Computed values

crystal  space group  case  theory  result
Co₂Pt₂NiAl intermetallic  C2/m  ε_[001] = +3%, uniaxial  PET-OMat-S (machine-learned potential)  strain energy E_s 6.521 meV per atom; uniaxial tensile stress (negative in compression) 5.104 GPa
C₆Br₄O₆Ru₂  C2/m  +2.4% shear, axes [100] and [010]  r²SCAN+D3(BJ)  strain energy E_s 0.172 meV per atom; shear stress τ 0.120 GPa
In3GaAs4  Amm2  +1.5% biaxial strain in the (001) plane  PET-MAD-S 1.6 (machine-learned potential)  strain energy E_s 3.557 meV per atom; mean biaxial stress (tension positive) 1.325 GPa
MgZnSiAl₂  I4mm  ε_[110] = +3%, uniaxial  SevenNet-0 (machine-learned potential)  strain energy E_s 2.684 meV per atom; uniaxial tensile stress (negative in compression) 1.574 GPa
Ti₉Al₃C₂N  P-3m1  biaxial ε_∥ = -3.6%, (10-10) plane  MACE-MPA-0 (machine-learned potential)  strain energy E_s 37.35 meV per atom; mean biaxial stress (tension positive) -12.46 GPa
Cd2SnSe3S  Cm  +2.4% uniaxial strain along [001]  PET-MAD-S 1.6 (machine-learned potential)  strain energy E_s 2.003 meV per atom; uniaxial tensile stress (negative in compression) 0.930 GPa
RbCrS₂O₈  P-3  +2.4% shear, axes [0001] and [1-100]  MACE-MPA-0 (machine-learned potential)  strain energy E_s 0.505 meV per atom; shear stress τ 0.455 GPa
TaMo₃ intermetallic  Immm  ε_[001] = +2%, uniaxial  EAM (force field)  strain energy E_s 5.525 meV per atom; uniaxial tensile stress (negative in compression) 5.528 GPa